## BaMgSi in P4/nmm, no. 129
DFT-PBE results
shear modulus: 24 GPa
Young's modulus: 59 GPa